r2SCAN+rVV10 run on clean TiN(100) surface, GaCl3 adsorbed on a full inhibitor layer of butanethiol (bound by BuSH → C4H9S* + ½ H2; 5.6 per nm²), less one molecule per cell,, 1.78 nm² surface unit cell (remark: not checked against measurements; the reference layer relaxed to a lower form) finished: adsorption energy for molecular (undissociated) adsorption, negative if favorable = -0.52 eV
transition-state theory on rev-vdW-DF2//r2SCAN+rVV10 run on clean tungsten (110) surface, (cyclopentadienyl)tris(dimethylamido)hafnium adsorbed on a full inhibitor layer of aniline (bound by aniline → C6H6N* + ½ H2; 2.7 per nm²), 1.48 nm² surface unit cell (remark: not checked against measurements; with estimated vibrations) finished: activation energy of non-dissociative desorption at 250 °C (Arrhenius) = 0.71 eV, log10 of the molecular desorption rate constant in s⁻¹ at 150 °C = 10.6, log10 of the molecular desorption rate constant in s⁻¹ at 250 °C = 12.3
r2SCAN+rVV10 run on amorphous HfO2 with 6.7 OH per nm², reaction O-H* + Hf(NMe2)4 → O-Hf(NMe2)3* + HNMe2 (Hf(NMe2)4 = tetrakis(dimethylamido)hafnium) at a full inhibitor layer of benzotriazole (bound by benzotriazole + OH* → C6H4N3* + H2O; 4.2 per nm²), 1.19 nm² cell (remark: a surface atom is drawn up, over an unknown barrier; an unconfirmed saddle; one patch of a glass that a learned potential made) finished: reacting H-N distance at the transition state = 1.43 Å, reacting Hf-O distance at the transition state = 2.35 Å, reacting O-H distance at the transition state = 1.14 Å, reacting Hf-N distance at the transition state = 2.25 Å
transition-state theory on HSE06-D3(BJ)//r2SCAN+rVV10 run on amorphous SiO2 with 4.1 OH per nm², reaction O-H* + Y(MeCp)3 → O-Y(MeCp)2* + MeCpH (Y(MeCp)3 = tris(methylcyclopentadienyl)yttrium), 1.45 nm² cell, gas at 10 Pa (remark: not checked against measurements; one patch of a glass that a learned potential made; the slab has a lower form) finished: Arrhenius activation energy for desorption of the gaseous product at 250 °C = 0.75 eV, decadic logarithm of the rate constant for release of the gaseous product from the surface in s⁻¹ at 250 °C = 10.4
rev-vdW-DF2//r2SCAN+rVV10 run on (2×2)-O/Ru(0001) with 1/4 ML of O at hcp sites, reaction [C6H6N]* + MoO2Cl2 → Cl* + [C6H6N]MoO2Cl* at a full inhibitor layer of aniline (bound by aniline → C6H6N* + ½ H2; 4.0 per nm²), 1.76 nm² surface unit cell (remark: not checked against measurements; from a constrained structure, not a true saddle) finished: transition-state energy relative to the separated reactants = 0.88 eV, transition-state energy relative to the adsorbed state = 1.45 eV